When ordered NiGe0.5Si0.5 (space group P21/m) is calculated with GGA-PBE, the formation energy is -0.36 eV per atom. When ordered NaTa0.5Nb0.5O3 (space group R3) is calculated with LDA, the volume is 11.5 Å³ per atom. When GeSb2SeTe3 (space group R3m) (under uniaxial strain of -2.25% in the [11-20] direction) is calculated with optB88-vdW, the energy relative to the unstrained cell is 2.636 meV/atom and the uniaxial stress, positive in tension is -1.202 GPa. When zinc germanium nitride (space group P3m1) is calculated with vdW-DF-cx, the energy relative to the Pna21 structure is 189.0 meV/atom. We ran PBE+D3(BJ) on MoVS3Te (space group P3m1) (+2.4% biaxial strain in the (0001) plane, other dimensions held) and found that its largest spin moment on one atom is 0.625 μB, its energy relative to the unstrained cell is 13.89 meV/atom and its mean in-plane stress, positive in tension is 5.020 GPa. When NaLaCu10 (space group P6/mmm) is calculated with PET-OMat-S (machine-learned potential), the lowest optical phonon at the zone centre (negative if imaginary) is 67.96 cm⁻¹. When a two-dimensional (2D) nanosheet of SnPtSe2S2 (biaxial in-plane strain ε = +1.5%) is calculated with GGA-PBE, the electron affinity is 4.70 eV. When zinc-blende CdS (space group F-43m) (at 3 GPa) is calculated with GGA-PBE, the birefringence (extraordinary less ordinary index) is 0.000. In the lab, CdS (P63mc) at ambient pressure shows a size of the birefringence of 0.023 (cadmium yellow pigment). When cubic Laves phase LuAl2 (space group Fd-3m) is calculated with r²SCAN, the bulk modulus is 91 GPa. We ran GGA-PBEsol on Zr3Al3C5 (space group P63/mmc) and found that its calculated band gap is 0.00 eV. As measured, it has a band gap of 0 eV (metallic, no gap). We ran r²SCAN on MgCd2Se3 (space group P21) (under uniaxial strain of +0.5% in the [010] direction) and found that its longest distance from Cd to its first shell of neighbours is 2.663 Å and its mean transverse strain is -0.175 %. We ran PET-MAD-S 1.6 (machine-learned potential) on Mo2ZrN3 (space group P63/mmc) and found that its lowest optical phonon at the zone centre (negative if imaginary) is 70.18 cm⁻¹. We ran LDA on TiBiO3 (space group Pm-3m) and found that its volume is 11.9 Å³ per atom. We ran r²SCAN on BaSrF2Cl2 (space group Imma) (+1.5% uniaxial strain along [001]) and found that its volume is 21.8 Å³ per atom. When a two-dimensional (2D) nanosheet of Sb2SSeTe is calculated with GGA-PBE (remark: doubtful), the electron affinity is 5.02 eV. When LaSiGeNbO8 (space group I-4m2) is calculated with optB88-vdW, the calculated band gap is 2.59 eV. We ran PBEsol+SOC on a two-dimensional (2D) nanosheet of tungsten sulfoselenide (remark: doubtful) and found that its ionization potential is 5.06 eV. When luzonite Ga3AlAs4 (space group P-43m) (at 6 GPa) is calculated with GW (G0W0@PBE), the calculated band gap is 1.64 eV. In the lab, Ga0.75Al0.25As (alloy, F-43m) shows a band gap of 1.81 eV (film, 300 K, direct, reflectivity). We ran PET-OMAD-S (machine-learned potential) on MoSi2-type HfPd2 (remark: without LO-TO splitting) and found that its highest zone-center phonon frequency is 188 cm⁻¹. When YLuSi2O7 (space group C2) (under 1.5 GPa) is calculated with GGA-PBEsol, the longest distance from O to its first shell of neighbours is 1.639 Å and the change in volume is -1.016 %. When FePtPd2Ni4 (space group P4mm) is calculated with EAM (force field), the elastic constant C44 is 93.70 GPa, the Poisson's ratio (Hill average) is 0.352, the longitudinal speed of sound in a polycrystal is 4.609 km/s, the transverse speed of sound in a polycrystal is 2.200 km/s and the elastic Debye temperature is 318.8 K. We ran CHGNet 0.3.0 (machine-learned potential) on CoCuAl3 (space group P3m1) ((11-20) plane strained biaxially by -2%) and found that its energy relative to the unstrained cell is 5.061 meV/atom and its mean in-plane stress, positive in tension is -3.007 GPa. When YScTa2O8 (space group P2) is calculated with rSCAN (remark: doubtful), the hole mass (harmonic mean over directions) is 2.622 m_e. We ran GGA-PBEsol on K2WCuF6 (space group Fm-3m) and found that its largest spin moment on one atom is 2.316 μB. We ran GGA-PBE on Ag2CO3 (space group C2/m) (on the lattice of Na2CO3) and found that its lowest optical phonon at the zone centre (negative if imaginary) is -195.6 cm⁻¹. When hafnium nitride chloride (space group R-3m) ((0001) plane strained biaxially by +0.8%) is calculated with PBE+D3(BJ), the lowest optical phonon at the zone centre (negative if imaginary) is 105.9 cm⁻¹ and the mean electronic relative permittivity is 5.154. When ZrAl8 (space group I4/mmm) is calculated with PET-OMat-S (machine-learned potential), the lowest optical phonon at the zone centre (negative if imaginary) is 105.9 cm⁻¹. We ran PBE+D3(BJ) on Mo3ReS8 (space group P-6m2) ((0001) plane strained biaxially by +3%) and found that its lattice constant a is 3.242 Å, its lattice constant c is 23.74 Å, its density is 5.611 g/cm³, its mean distance to the nearest neighbour is 2.413 Å, its shortest distance from Re to its first shell of neighbours is 2.389 Å and its longest distance from Re to its first shell of neighbours is 2.389 Å. When ordered In0.5Al0.5P0.5Sb0.5 (space group R3m) ((0001)-plane biaxial strain: +4.5%, cell clamped out of plane) is calculated with GGA-PBE, the mean distance to the nearest neighbour is 2.647 Å, the shortest distance from P to its first shell of neighbours is 2.613 Å and the longest distance from P to its first shell of neighbours is 2.647 Å. We ran GGA-PBE on ZrNbCN (space group P4mm) ((001) plane strained biaxially by +1.5%) and found that its volume is 12.1 Å³ per atom. We ran LDA on TiMoAl6 (space group P4/mmm) and found that its density of states within about 0.2 eV of the Fermi level is 0.360 states/eV per atom. We ran LDA on WC-type molybdenum mononitride ((0001) plane strained biaxially by +0.8%) and found that its lowest optical phonon at the zone centre (negative if imaginary) is 516.1 cm⁻¹.